| Formula | Symmetry | Case | Theory | Remark | Result |
|---|---|---|---|---|---|
| α-Al2O3 | R-3c | C on O's site next to Hf on Al's site, charge -1, atom: Hf with 1 C at 1.97 Å and 5 O at 1.99 to 2.18 Å, part of the defect | HSE06 ΔSCF on r²SCAN geometries | such values missed their lab check, which had only other elements; the frozen core may make Hf's shifts 10 to 20% too large | Hf 4f core-level binding energy shift relative to substitutional Hf on the Al site in charge state +1 -2.99 eV |
| intermediate, Si-O cleavage in Si(OSiH3)(OH)2-OSiH3 by H2O (aq), cluster model of SiO2 | - | no further explicit waters, etchant at 1 mol/L, associative path; at this point: adduct | ωB97M-V/SMD//B3LYP-D4 | - | WBI of the Si–O bond to the leaving group 0.59; IAO net charge q(Si) of the central atom 1.89 e; IAO-derived partial atomic charge on the O being displaced -1.04 e |
| amorphous HfO2 with 6.7 OH per nm² | - | surface Hf atom (bonded to 6 O, and to F of the adsorbate; 1.8 Å below the adsorbate-free surface's top heavy atom) beside intact adsorbed TiF4, coverage 0.84 per nm² | HSE06 ΔSCF on r²SCAN+rVV10 geometries | its lab check passed, but had no case like this; one small patch, and a learned potential made the glass; partly dissociated, with a bond stretched by over 18%; a bond of the surface opens; less sure for a transition metal in a compound | Hf 4f7/2 CLS relative to the substrate component 0.74 eV |
| product-side complex on the gas-phase ligand-exchange pathway from MoO2(CH3)Br + Al(CH3)3 to MoO2(CH3)2 + Al(CH3)2Br | - | in the singlet electronic state | ωB97X-D3(BJ) | - | entropy minus the summed entropies of the isolated reactants, all at 1 bar and 298 K -193.3 J/(mol K); internuclear distance R(O–Al) of the additional bond between the two reactant fragments 1.86 angstrom; order of the additional oxygen-aluminum bond between the two reacting species from Mayer analysis 0.64; overall charge on the first reactant's atoms by Hirshfeld (stockholder) partitioning 0.02 e |
| a-InGaZnO (In:Ga:Zn = 1:4:1) | - | Ga atom (bonded to 5 O; 3.65 Å from the defect) at an O vacancy (charge 0; the missing O was bonded to 3 Ga; nearest metals Ga at 1.5 Å, Ga at 1.7 Å, Ga at 2.5 Å, Ga at 3.3 Å and Ga at 3.5 Å) | LAK on r²SCAN geometries | such values missed their lab check; a learned potential made the glass | C_Q(⁷¹Ga) -15.7 MHz |
| non-crystalline GeO2 | - | reaction Ge-O + HBr → Ge-Br + H-O of one molecule with one Ge-O bond, breaking one 1.75 Å bond, chosen for its low saddle-point energy, between an attacked Ge with 4 O ligands and a leaving O linking 2 Ge at an angle of 127° | r²SCAN+rVV10 | not checked against measurements; a learned potential made the glass | initial-state energy (molecule next to the bond) referenced to the free gas and the bare glass -0.52 eV |
| monoclinic zirconia | - | Ca substituting for Zr neighboring Si substituting for Zr, charge -1, spin 1/2, about C1 symmetry, nucleus: Zr with 7 O at 2.03 to 2.24 Å, 2.22 Å from the atom with the most spin | DD-PBE0 on HSE06 geometries | this charge is never the stable one; the isotropic part lacks core polarization | Zr-91 spin-dipolar hyperfine constant A_dip (A∥ = A_iso + 2A_dip) 0.39 MHz |
| diamond (Fd-3m) with N on 3.12% of the C sites (5.5×10²¹ cm⁻³) | - | periodic array of neutral dopants, at the undoped r2SCAN lattice, site symmetry 3m, no spin-orbit coupling | TASK on r²SCAN geometries | not checked against measurements; one dopant per cell can't show mixed charge states | free-carrier-to-dopant ratio n_free/N_dop (carriers in host bands) 0.00 |
| wurtzite gallium nitride | - | Au substituting for Ga, charge state -2 | r²SCAN | - | off-center displacement of Au 0.40 angstrom |
| 4H-silicon carbide | P6_3mc | N substituting for C neighboring Ti substituting for Si, ground-state structure at each charge state q | HSE | not checked against measurements | algebraically smallest eigenvalue of P_ij, the elastic dipole tensor, in the 0 charge state (positive if the crystal expands) -0.4 eV; second-largest principal component of the elastic dipole tensor for charge state 0 (positive if the defect expands the lattice) 7.6 eV; elastic dipole tensor, max. principal value (q = 0, > 0 for expansion) 10.7 eV |
| Si2H6* + Cl* -> SiH3SiH2* + HCl* on Si/Ti-terminated Ti5Si3 (0001) | - | - | harmonic transition-state theory on optB88-vdW//rev-vdW-DF2 | the same calculation in rev-vdW-DF2 missed its lab check on barriers; the program warned about an electronic state; a much lower path may exist | log10 k_fwd (s⁻¹ per site, unit coverages) at 200 °C -20.6; log10 k_fwd (s⁻¹ per site, unit coverages) at 300 °C -14.6; log10 k_fwd (s⁻¹ per site, unit coverages) at 400 °C -10.4; lg(k_rev/s⁻¹) at 300 °C, site-normalised, unit coverages 5.0 |
| the reaction 31 Ni(EtCp)2(g) + 12 SiHCl3(g) + 167 H2(g) → Ni31Si12(s) + 217 C2H4(g) + 36 HCl(g) | - | - | r²SCAN+rVV10//rev-vdW-DF2 | this method missed its lab check, putting depositions too far uphill | ΔE_el for the reaction 60.37 eV; Gibbs free energy of reaction at 200 °C and 1 bar partial pressure of each gas 18.75 eV; Gibbs free energy of reaction at 300 °C and 1 bar partial pressure of each gas 6.94 eV; Gibbs free energy of reaction at 400 °C and 1 bar partial pressure of each gas -4.13 eV |